We ran band alignment in G0W0 (on r2SCAN's bands) on the (0001) β-zirconium nitride iodide surface and found that its electron affinity by G0W0 at the most stable face is 4.35 eV.
We ran hybrid DFT (HSE06) on SrCuScTe₃ (strontium copper scandium telluride) (space group Cmcm) and found that its calculated band gap is 0.91 eV.